{"formula": "regular Si-Si bond site in the near-interface region of SiO₂ on (001)-oriented Si₀.₇₅Ge₀.₂₅ pseudomorphically strained to Si", "case": "1.5 Å into the Si0.75Ge0.25 from interface 1, total charge 0, reaction: Si-Si + H2O → Si-OH + H-Si", "xc": "RPBE", "remark": "one path at one site in one model; a route with other bond changes is lower; HSE06 and r2SCAN have different tops; not checked against measurements", "Ea (forward) [eV]": 3.13, "back-reaction barrier, Eb,rev [eV]": 2.97}
{"formula": "zinc-blende InP", "sg": "F-43m", "case": "Zr migration by the vacancy mechanism, path: the lowest for long-range travel, on In's site, paired with a vacancy of In, charge -2", "xc": "DFT (PBEsol)", "remark": "the same calculation in r2SCAN missed its lab check", "volume of migration, defined as +∂Em/∂p [Å³]": 2.8, "strain derivative of the migration barrier for biaxial strain in the (001) plane (tensile positive), minimum over orientations [meV/%]": -50, "rate of change of the diffusion barrier with equibiaxial tensile strain in the (001) plane, highest value over orientations [meV/%]": 47, "minimum strain derivative of the migration barrier over orientations, uniaxial stress along [110] (tensile strain positive) [meV/%]": -31, "(∂Em/∂ε)_max over orientations, uniaxial stress along [110], tension positive [meV/%]": 44}
{"formula": "H-covered Si(001)-2×1, strained by −3.0% in its plane", "case": "neutral S atom on Si's site, 2.22 nm² cell", "xc": "HSE06-D3(BJ)//r2SCAN+rVV10", "remark": "r2SCAN+rVV10 missed its lab check; a carrier lies partly on the slab's underside; includes a rearrangement of the surface; its electronic state is in doubt; the dopant has lost some of that site's bonds", "layer-9-to-layer-4 segregation energy at a between-row site, negative for favourable segregation [eV]": -0.09}
{"formula": "monoclinic ZrO₂", "sg": "P2₁/c", "case": "Ga(Zr)-Hf(Zr) associate, q = 0, S = 1/2, approximately C1 symmetry", "xc": "r2SCAN on HSE06 geometries", "remark": "a lower, rearranged state exists", "combined contribution of all gallium atoms to the net spin magnetisation [electrons]": -0.01, "combined contribution of all hafnium atoms to the net spin magnetisation [electrons]": 0.00, "combined contribution of all oxygen atoms to the net spin magnetisation [electrons]": 1.04, "combined contribution of all zirconium atoms to the net spin magnetisation [electrons]": -0.03}
{"formula": "amorphous form of Ga₂O₃", "case": "O atom (bonded to 3 Ga; 3.87 Å from the defect) at interstitial H (charge -1; as a hydroxyl; nearest metals Ga at 2.4 Å, Ga at 2.5 Å, Ga at 2.6 Å, Ga at 2.6 Å and Ga at 2.9 Å)", "xc": "DFT (r2SCAN)", "remark": "not checked against measurements; a learned potential made the glass; metals trap two of the electrons; includes a lasting rearrangement of the glass; without the cell's charged background, about 0.2 eV higher per unit of positive charge; with the core hole its sign may differ", "initial-state chemical shift of the O 1s binding energy from its mean in the defect-free film [eV]": -0.89, "initial-state O 1s core-level binding energy shift relative to the same atom in the defect-free structure [eV]": 0.06}
{"formula": "gas-phase dissociation BCpMe2 → BCpMe + CH3", "xc": "PBE0-D3(BJ)//ωB97X-D3(BJ)", "remark": "not checked against measurements", "ΔE_diss(0 K) [eV]": 3.84}
{"formula": "Si₃H₈* ⟶ SiH₃SiHSiH₃* + H* on a 10.1 nm⁻² F-precovered, Si-terminated RhSi(011) surface (MnP type, b < a < c)", "case": "surface cell area 1.58 nm²", "xc": "harmonic transition-state theory on optB88-vdW//rev-vdW-DF2", "remark": "the same calculation in rev-vdW-DF2 missed its lab check on clean surfaces' barriers; the layer has a lower arrangement that the search missed; the surface itself rearranges; counts from the reactant's rearranged layer; the top may be too high, as its layer is in a higher form than the reactant's; may include a further rebuilding of the surface; any barrier to entering the layer is left out; DFT didn't follow the whole path", "log10 of the reactive sticking probability at 300 °C, assuming no blocking by the layer": 0.0}
{"formula": "monoclinic HfO₂", "case": "Mg(Hf)-Cuᵢ associate, q = 0, S = 1/2, approximately C1 symmetry", "xc": "r2SCAN on HSE06 geometries", "combined contribution of all copper atoms to the net spin magnetisation [electrons]": 0.59, "combined contribution of all hafnium atoms to the net spin magnetisation [electrons]": 0.00, "combined contribution of all magnesium atoms to the net spin magnetisation [electrons]": 0.00, "combined contribution of all oxygen atoms to the net spin magnetisation [electrons]": 0.41}
{"formula": "non-crystalline Ga-Zn oxide of metal composition Ga:Zn = 1:2", "case": "Zn atom (bonded to 4 O; 2.55 Å from the defect) at interstitial H (charge +1; as a hydroxyl; nearest metals Zn at 2.2 Å, Ga at 2.5 Å, Zn at 2.5 Å, Zn at 2.9 Å and Ga at 3.0 Å)", "xc": "DFT (r2SCAN)", "remark": "not checked against measurements; a learned potential made the glass; without the cell's charged background, about 0.2 eV higher per unit of positive charge; with the core hole its sign may differ", "initial-state chemical shift of the Zn 1s binding energy from its mean in the defect-free film [eV]": 0.34, "initial-state Zn 1s core-level binding energy shift relative to the same atom in the defect-free structure [eV]": 0.46}
{"formula": "single C adatom on bare CoSi2(111), ending in a Si-Co-Si trilayer", "xc": "r2SCAN+rVV10", "shortest interatomic distance to Co at the equilibrium adsorption site (lowest in energy) [Å]": 1.83, "adatom height at the lowest-energy site, relative to the outermost atom of the clean surface [Å]": -0.13, "Bader charge at the lowest-energy site [e]": -2.16, "magnitude of the Hirshfeld atomic spin population N↑ − N↓ of the adatom at the minimum-energy site [μB]": 0.01}
{"formula": "a Si dangling bond (backed by two Si and one O) near the interface of Al2O3 on Si(001)", "case": "0.6 Å into the Si from interface 1, the upper (001) face of Si against Al2O3, total charge 0, reaction: Si• + H2S → Si-SH + H", "xc": "LC-ωPBE", "remark": "one path at one site in one model; the bonds that change differ from those named; the released atom ends up bonded, not free; only one step of a longer route, starting from an intermediate; not checked against measurements", "apparent activation energy relative to the separated neutral dangling bond and gas-phase H₂S [eV]": 1.49, "EFS − E(DB⁰) − E(H₂S, gas) [eV]": 1.04}
{"formula": "3C-SiC", "sg": "F-43m", "case": "Te migration by the vacancy mechanism, path: the lowest for long-range travel, on Si's site, paired with a vacancy of Si, charge +1", "xc": "hybrid DFT (HSE06)", "remark": "not checked against measurements", "barrier height for migration [eV]": 6.14}